Calculated properties

Crystal	Symmetry	Case	Method	Result
Ni$_{3}$Cu$_{2}$	#166	under 8 GPa	DFT (r2SCAN)	total magnetic moment per atom 0.30 μB per atom
W$_{2}$Mo$_{2}$Ru$_{3}$Pt	#35	-	DFT (r2SCAN)	volume per atom 14.8 Å^3/atom
TiZr2N3	P63/mmc	-	DFT-PBEsol	phonon resistivity ρ$_{ph}$ perpendicular to c at room temperature 36.69 uOhm cm; ρ$_{ph}$(300 K) along c 19.76 uOhm cm; electron-phonon interaction constant lambda 0.937; mean free path of electrons at room temperature 4.129 nm
MgCuNi$_{2}$C	#123	-	DFT-PBEsol	volume per atom 11.1 Å^3/atom